Relaxed structures from a DFT study of Ge on P's site at the In core of the 90° Shockley partial in InP (F-43m)

They can include metastable forms and reference structures, such as a clean host or a free molecule. Learned potentials proposed many of the starting structures, and made any amorphous part.

The defect in the dipole's cell (GeIn288P287, charge +1), relaxed in r2SCAN:
576
Lattice="20.4103 -20.5032 0.021 22.9027 20.5032 -0.0398 0 0 16.707" pbc="T T T"
P 11.425 -10.688 0.026
P 21.138 -7.26 0.006
P 28.304 -7.264 0.004
In 8.961 -6.392 0.005
In 23.546 -6.396 0.004
In 30.703 -6.428 0.026
P 30.781 -3.864 0.011
P 37.692 -3.928 -0.003
P 8.851 -3.83 0.036
P 16.5 -3.841 0.003
P 23.696 -3.836 0.001
In 18.941 -2.986 0.005
In 26.102 -2.959 -0.007
P 3.574 -0.439 0.021
P 19.351 -0.448 -0.009
In 8.188 0.5 0.049
P 36.88 2.933 -0.012
P 22.073 2.989 -0.006
P 15.017 3.11 0.007
In 17.396 3.907 0.01
In 24.492 3.866 -0.011
In 10.305 3.955 0.005
P 17.447 6.449 0.013
P 24.601 6.42 -0.005
P 31.885 6.354 0.037
In 34.311 7.238 -0.007
In 12.671 7.276 -0.005
In 19.841 7.287 0.001
In 27.023 7.266 -0.002
P 12.653 9.81 -0.005
P 19.845 9.836 0.006
P 27.056 9.827 -0.01
In 15.05 10.638 0.039
In 22.242 10.695 -0.01
In 29.477 10.682 0
P 29.443 13.246 -0.024
P 22.186 13.253 -0.018
In 17.395 14.029 -0.003
In 24.592 14.103 -0.028
In 31.868 3.777 0.112
P 15.008 13.182 0.091
In 14.546 0.599 0.204
In 33.183 -3.087 0.288
P 33.93 -0.616 0.899
In 12.071 0.591 1.542
P 36.003 -0.63 1.736
P 12.768 -3.74 1.95
In 12.679 -6.323 2.037
P 30.048 -0.498 2.008
In 25.384 0.446 1.994
In 40.853 0.45 2.021
P 11.444 3.039 2.05
In 23.217 17.51 2.042
P 22.853 20.06 2.013
P 17.627 -17.506 2.08
In 20.036 -16.645 2.082
P 19.913 -14.092 2.086
P 27.081 -14.04 2.071
In 15.03 -13.267 2.094
In 22.316 -13.234 2.087
P 15.039 -10.688 2.092
P 22.286 -10.68 2.087
P 29.448 -10.662 2.086
In 31.861 -9.887 2.098
In 10.22 -9.776 2.112
In 17.464 -9.823 2.095
In 24.683 -9.816 2.088
P 31.845 -7.353 2.098
P 17.52 -7.256 2.102
P 24.721 -7.263 2.089
P 10.236 -7.19 2.099
In 19.945 -6.403 2.097
In 27.12 -6.419 2.087
P 27.228 -3.862 2.079
P 5.223 -3.816 2.099
P 20.105 -3.842 2.106
In 36.511 -3.142 2.099
In 22.528 -2.967 2.087
In 29.623 -3.038 2.096
In 7.653 -2.933 2.137
In 15.29 -2.938 2.066
P 15.898 -0.44 2.121
P 22.941 -0.426 2.061
In 4.781 0.436 2.112
In 18.277 0.428 2.111
P 4.391 2.981 2.062
P 18.516 2.983 2.095
P 25.71 2.992 2.065
In 35.546 3.715 2.077
In 28.165 3.825 2.072
In 6.738 3.925 2.055
In 20.91 3.857 2.089
In 13.806 3.955 2.07
P 35.512 6.308 2.067
P 21.01 6.413 2.09
P 28.245 6.391 2.08
P 13.849 6.484 2.096
In 30.679 7.237 2.128
In 9.06 7.307 2.051
In 16.257 7.271 2.103
In 23.412 7.283 2.086
P 16.249 9.814 2.121
P 23.441 9.841 2.082
P 30.708 9.818 2.091
In 18.642 10.666 2.096
In 25.852 10.698 2.078
P 18.587 13.217 2.094
P 25.815 13.261 2.066
In 20.974 14.086 2.073
In 28.234 14.123 2.068
P 20.832 16.642 2.053
In 34.226 -6.535 2.226
P 7.237 -0.38 2.217
P 33.035 2.881 2.249
P 34.163 -3.998 2.41
In 32.351 0.415 2.651
P 12.345 -0.442 3.893
P 39.562 -0.439 4.035
In 28.827 0.429 4.04
In 37.082 0.424 3.982
In 11.64 -2.911 4.098
P 3.526 -0.453 4.138
P 26.441 -0.439 4.135
In 1.124 0.436 4.129
P 14.936 2.973 4.135
P 36.853 2.966 4.144
P 7.881 3.11 4.139
In 39.289 3.841 4.122
In 10.267 3.956 4.134
P 10.26 6.492 4.13
P 24.429 16.646 4.132
In 19.63 17.525 4.126
P 21.224 -17.517 4.172
In 23.618 -16.653 4.174
P 16.278 -14.103 4.176
P 23.504 -14.101 4.175
In 18.696 -13.244 4.173
In 25.891 -13.233 4.175
P 11.426 -10.69 4.19
P 18.679 -10.684 4.177
P 25.851 -10.687 4.178
In 28.246 -9.857 4.177
In 13.837 -9.775 4.174
In 21.09 -9.826 4.177
P 21.142 -7.269 4.179
P 28.248 -7.32 4.18
P 13.867 -7.19 4.16
In 30.66 -6.587 4.192
In 16.314 -6.369 4.186
In 23.546 -6.402 4.177
In 9.034 -6.252 4.187
P 30.64 -4.066 4.169
P 37.697 -3.904 4.201
P 16.436 -3.802 4.199
P 23.691 -3.846 4.173
P 9.068 -3.64 4.186
In 3.93 -3 4.171
In 18.903 -2.967 4.187
In 26.094 -2.986 4.167
P 19.354 -0.434 4.241
In 14.735 0.403 4.215
In 21.788 0.438 4.181
P 29.357 2.946 4.184
P 22.091 2.987 4.172
In 17.326 3.836 4.173
In 24.51 3.858 4.158
P 31.881 6.348 4.24
P 17.414 6.393 4.188
P 24.619 6.419 4.166
In 34.312 7.228 4.16
In 12.658 7.299 4.18
In 19.811 7.253 4.177
In 27.039 7.281 4.165
P 12.643 9.834 4.181
P 19.831 9.807 4.179
P 27.082 9.849 4.162
In 15.054 10.619 4.216
In 22.227 10.677 4.17
In 29.506 10.728 4.171
P 22.175 13.234 4.161
P 29.51 13.311 4.152
In 17.394 14.044 4.188
In 24.577 14.089 4.152
In 8.358 0.59 4.348
In 31.851 3.77 4.331
P 15.026 13.156 4.267
In 32.926 -3.122 4.49
P 32.251 -0.635 5.128
In 10.835 0.587 5.648
P 30.173 -0.632 5.95
P 36.124 -0.503 6.131
In 40.8 0.434 6.129
P 5.192 -3.852 6.246
In 29.584 -3.124 6.243
In 7.607 -2.941 6.233
P 6.971 -0.445 6.248
P 4.377 2.986 6.246
P 11.44 3.033 6.18
In 6.742 3.904 6.24
In 13.829 3.863 6.23
In 28.13 3.854 6.245
P 13.839 6.416 6.246
P 35.562 6.395 6.247
In 9.061 7.296 6.223
P 25.802 13.239 6.238
In 20.969 14.089 6.245
In 28.219 14.095 6.237
P 20.819 16.648 6.217
In 23.204 17.515 6.212
P 22.825 20.066 6.159
P 17.597 -17.517 6.255
In 20.011 -16.656 6.256
P 19.9 -14.1 6.266
P 27.08 -14.055 6.272
In 15.072 -13.221 6.266
In 22.305 -13.242 6.263
P 15.055 -10.654 6.26
P 22.277 -10.687 6.269
P 29.449 -10.667 6.265
In 31.855 -9.868 6.293
In 10.222 -9.78 6.275
In 17.479 -9.813 6.264
In 24.674 -9.826 6.267
P 17.532 -7.253 6.261
P 24.708 -7.274 6.27
P 31.844 -7.332 6.303
P 10.235 -7.194 6.268
In 19.954 -6.402 6.267
In 27.109 -6.448 6.274
In 12.67 -6.31 6.27
P 27.192 -3.896 6.268
P 20.11 -3.846 6.262
P 12.739 -3.721 6.282
In 22.532 -2.975 6.263
In 36.504 -3.049 6.274
In 15.245 -2.927 6.31
P 22.942 -0.435 6.273
In 4.608 0.428 6.256
In 18.126 0.431 6.321
In 25.352 0.46 6.252
P 18.491 2.975 6.264
P 25.69 3.002 6.258
In 20.898 3.842 6.256
In 35.641 3.838 6.274
P 21.003 6.401 6.263
P 28.234 6.413 6.262
In 16.236 7.249 6.276
In 23.408 7.266 6.253
In 30.666 7.263 6.305
P 16.242 9.796 6.301
P 23.435 9.825 6.255
P 30.703 9.835 6.267
In 18.636 10.647 6.267
In 25.848 10.679 6.251
P 18.59 13.197 6.265
In 34.237 -6.527 6.37
P 15.664 -0.388 6.434
P 33.221 2.937 6.429
P 34.188 -3.985 6.486
In 33.845 0.463 6.82
P 10.551 -0.441 8.028
In 29.126 0.435 8.193
In 37.36 0.401 8.166
In 10.29 3.931 8.249
P 21.211 -17.518 8.347
In 23.602 -16.644 8.342
In 25.892 -13.201 8.349
P 13.89 -7.22 8.341
P 8.842 -3.829 8.312
In 3.933 -3.01 8.337
In 26.102 -2.959 8.348
In 11.258 -2.922 8.274
P 3.47 -0.466 8.341
P 39.747 -0.455 8.272
P 26.639 -0.433 8.264
In 1.059 0.428 8.321
In 8.169 0.435 8.287
In 21.753 0.44 8.344
P 36.879 2.932 8.343
P 7.941 3 8.299
P 29.392 2.974 8.312
P 15.007 3.099 8.341
In 24.489 3.863 8.345
In 39.289 3.854 8.319
P 24.6 6.417 8.349
P 10.257 6.465 8.302
In 34.311 7.239 8.338
In 12.662 7.264 8.326
P 12.65 9.8 8.343
P 27.054 9.822 8.345
In 22.236 10.688 8.343
P 22.176 13.244 8.335
P 29.441 13.24 8.334
In 17.393 14.026 8.349
In 24.581 14.092 8.327
P 24.426 16.648 8.298
In 19.635 17.492 8.317
P 16.279 -14.091 8.359
P 23.507 -14.09 8.353
In 18.697 -13.234 8.357
P 11.425 -10.687 8.363
P 18.674 -10.674 8.359
P 25.875 -10.655 8.357
In 13.84 -9.794 8.354
In 21.086 -9.819 8.357
In 28.278 -9.822 8.358
P 21.137 -7.26 8.361
P 28.304 -7.269 8.363
In 8.958 -6.386 8.362
In 16.332 -6.398 8.355
In 23.545 -6.396 8.359
In 30.702 -6.43 8.38
P 30.781 -3.865 8.365
P 37.69 -3.93 8.351
P 16.494 -3.843 8.351
P 23.696 -3.836 8.355
In 18.935 -2.988 8.358
P 19.342 -0.449 8.372
P 22.07 2.987 8.351
In 17.386 3.9 8.354
P 17.441 6.442 8.363
P 31.885 6.354 8.389
In 19.835 7.28 8.352
In 27.021 7.263 8.353
P 19.839 9.829 8.358
In 15.046 10.633 8.388
In 29.475 10.678 8.36
P 15.006 13.178 8.443
In 31.868 3.777 8.464
In 33.184 -3.087 8.643
In 14.564 0.587 8.564
P 33.932 -0.617 9.253
In 12.038 0.642 9.771
P 36.005 -0.631 10.092
P 12.762 -3.682 10.302
In 25.384 0.445 10.349
P 11.452 3.075 10.327
P 17.623 -17.508 10.437
In 20.029 -16.645 10.44
P 19.91 -14.092 10.442
P 27.087 -14.067 10.427
In 15.027 -13.265 10.448
In 22.311 -13.232 10.439
P 15.035 -10.685 10.446
P 22.284 -10.679 10.442
P 29.452 -10.691 10.442
In 31.859 -9.896 10.445
In 17.46 -9.823 10.449
In 24.682 -9.817 10.444
P 24.721 -7.264 10.444
P 10.237 -7.212 10.44
In 27.12 -6.421 10.443
In 12.655 -6.279 10.393
P 27.228 -3.864 10.433
P 5.182 -3.84 10.425
In 15.28 -2.951 10.415
In 22.525 -2.969 10.44
In 29.623 -3.039 10.449
P 7.078 -0.455 10.392
P 30.049 -0.5 10.36
P 22.942 -0.428 10.42
In 4.644 0.444 10.393
In 40.845 0.446 10.388
P 4.386 2.995 10.411
P 18.5 2.981 10.447
P 25.708 2.99 10.42
In 35.545 3.717 10.43
In 28.164 3.822 10.426
In 6.753 3.896 10.351
In 20.899 3.852 10.444
In 13.819 3.973 10.397
P 35.509 6.311 10.418
P 21.002 6.407 10.443
P 28.243 6.387 10.434
P 13.847 6.496 10.437
In 9.072 7.272 10.396
In 23.404 7.275 10.439
P 23.432 9.832 10.434
P 30.708 9.811 10.446
In 18.641 10.666 10.449
In 25.844 10.686 10.433
P 18.585 13.216 10.448
P 25.802 13.246 10.418
In 20.972 14.085 10.427
In 28.222 14.102 10.431
P 20.834 16.641 10.407
In 23.221 17.506 10.395
P 22.843 20.057 10.391
In 10.223 -9.783 10.453
P 31.844 -7.361 10.45
P 17.517 -7.256 10.457
In 19.942 -6.405 10.45
P 20.101 -3.844 10.458
In 36.512 -3.144 10.454
In 7.627 -3.014 10.462
P 15.86 -0.448 10.512
In 18.248 0.428 10.488
In 30.678 7.234 10.482
In 16.257 7.276 10.452
P 16.248 9.816 10.472
In 34.225 -6.539 10.578
P 33.035 2.881 10.602
P 34.164 -4.002 10.764
In 32.352 0.415 11.003
P 12.139 -0.338 12.277
In 37.083 0.425 12.341
P 39.563 -0.44 12.403
In 28.829 0.427 12.393
In 10.352 3.9 12.44
P 21.229 -17.52 12.526
In 23.615 -16.642 12.524
P 16.275 -14.104 12.529
P 23.502 -14.095 12.529
In 18.693 -13.244 12.529
In 25.893 -13.24 12.522
P 11.421 -10.69 12.543
P 18.676 -10.685 12.531
P 25.855 -10.694 12.53
In 28.251 -9.869 12.528
In 13.827 -9.766 12.523
In 21.087 -9.828 12.531
P 21.14 -7.27 12.532
P 28.249 -7.33 12.532
P 13.857 -7.179 12.504
In 30.661 -6.591 12.544
In 16.307 -6.368 12.541
In 23.544 -6.402 12.529
In 9.036 -6.259 12.537
P 30.64 -4.07 12.522
P 23.689 -3.847 12.525
Ge 9.08 -3.635 12.524
In 3.947 -3.009 12.525
In 18.9 -2.972 12.54
In 26.093 -2.986 12.519
In 11.605 -2.874 12.462
P 3.55 -0.45 12.512
P 26.444 -0.44 12.487
In 1.135 0.432 12.499
In 14.636 0.438 12.549
In 21.784 0.435 12.536
In 7.765 0.636 12.508
P 29.357 2.945 12.537
P 14.916 2.999 12.487
P 22.084 2.984 12.525
P 36.851 2.967 12.499
P 7.926 3.124 12.495
In 17.322 3.841 12.527
In 39.288 3.84 12.478
In 24.503 3.852 12.511
P 10.261 6.441 12.49
P 17.41 6.397 12.54
P 24.611 6.412 12.52
In 34.311 7.23 12.513
In 12.654 7.293 12.525
In 19.81 7.253 12.53
In 27.031 7.269 12.519
P 12.638 9.827 12.533
P 19.83 9.808 12.532
P 27.071 9.833 12.515
In 22.227 10.677 12.524
In 29.492 10.713 12.525
P 22.175 13.235 12.515
P 29.505 13.28 12.504
In 17.393 14.042 12.542
In 24.579 14.09 12.505
P 24.439 16.649 12.487
In 19.635 17.523 12.483
P 37.701 -3.906 12.556
P 16.435 -3.803 12.552
P 19.349 -0.437 12.6
P 31.88 6.347 12.594
In 15.051 10.615 12.568
P 15.024 13.152 12.62
In 31.851 3.77 12.684
In 32.926 -3.125 12.843
P 32.251 -0.637 13.481
P 30.173 -0.633 14.304
P 36.12 -0.504 14.485
In 40.817 0.434 14.491
In 11.417 0.629 14.463
P 22.85 20.07 14.535
P 17.603 -17.517 14.608
In 20.018 -16.657 14.612
P 19.901 -14.101 14.619
P 27.089 -14.054 14.62
In 15.069 -13.221 14.618
In 22.304 -13.242 14.62
P 15.051 -10.655 14.606
P 22.276 -10.687 14.622
P 29.454 -10.68 14.617
In 31.857 -9.871 14.648
In 10.225 -9.79 14.641
In 17.476 -9.813 14.617
In 24.673 -9.825 14.615
P 17.53 -7.254 14.613
P 24.707 -7.274 14.62
P 10.236 -7.219 14.63
In 19.953 -6.404 14.619
In 27.109 -6.448 14.622
In 12.661 -6.309 14.616
P 27.191 -3.896 14.619
P 5.197 -3.834 14.624
P 20.11 -3.849 14.615
P 12.77 -3.714 14.621
In 29.583 -3.126 14.594
In 36.504 -3.05 14.627
In 7.641 -2.997 14.591
In 22.532 -2.977 14.616
P 22.948 -0.439 14.62
In 4.658 0.449 14.617
In 25.356 0.459 14.603
P 4.393 2.999 14.593
P 18.483 2.979 14.618
P 25.689 3.001 14.61
P 11.46 3.126 14.595
In 20.894 3.842 14.609
In 35.639 3.841 14.629
In 6.755 3.912 14.628
In 13.889 3.92 14.607
In 28.13 3.852 14.599
P 21.001 6.402 14.616
P 28.233 6.409 14.615
P 35.558 6.398 14.604
P 13.845 6.456 14.606
In 9.074 7.282 14.583
In 16.251 7.266 14.632
In 23.407 7.268 14.607
P 23.436 9.828 14.609
P 30.703 9.829 14.62
In 18.643 10.655 14.621
In 25.849 10.684 14.602
P 18.595 13.204 14.62
P 25.808 13.246 14.592
In 20.975 14.094 14.599
In 28.229 14.104 14.576
P 20.833 16.653 14.574
In 23.222 17.518 14.572
P 31.844 -7.335 14.656
In 34.237 -6.528 14.724
In 15.259 -2.922 14.671
P 7.093 -0.432 14.655
In 18.099 0.436 14.664
In 30.664 7.26 14.659
P 16.246 9.808 14.656
P 34.189 -3.986 14.839
P 15.621 -0.368 14.757
P 33.22 2.938 14.783
In 33.842 0.463 15.173
P 10.54 -0.501 16.523
In 29.127 0.435 16.547
In 37.359 0.403 16.516
In 11.29 -3.007 16.624
P 39.745 -0.455 16.622
P 26.64 -0.432 16.618
P 21.226 -17.52 16.697
In 23.616 -16.648 16.708
P 16.28 -14.091 16.71
P 23.512 -14.093 16.704
In 18.697 -13.234 16.71
In 25.891 -13.194 16.7
P 18.674 -10.674 16.71
P 25.875 -10.649 16.703
In 13.843 -9.804 16.705
In 21.087 -9.819 16.71
In 28.278 -9.816 16.703
P 13.897 -7.233 16.68
In 16.335 -6.398 16.706
In 3.956 -2.995 16.707
In 1.13 0.43 16.679
In 21.76 0.442 16.685
P 7.948 3.044 16.692
P 29.392 2.974 16.665
In 39.291 3.854 16.671
P 10.264 6.482 16.677
P 24.446 16.662 16.665
In 19.637 17.493 16.669
